Simulation summary

## ordered Mg0.5Zn0.5Pd (space group Cmmm, no. 65)
WC results
density of states N(E) averaged over approximately EF ± 0.2 eV: 0.292 states/eV per atom
Fermi-surface average of vF: 8.062 10⁵ m/s

## NbFePb2O6 (space group P4/mmm, no. 123)
LDA+SOC results
net spin moment: 0.33 μB/atom

## AuV2Ti2 (space group I4/mmm, no. 139)
r²SCAN results
resistivity ρ at 300 K: 50.8 μΩ cm

## MnSiO3 (manganese metasilicate) (space group R-3, no. 148), (0001) in-plane biaxial strain of +0.8%
MACE-MPA-0 (machine-learned potential) results
strain energy Es: 1.748 meV/atom
mean in-plane stress σ∥ (positive = tensile): 3.497 GPa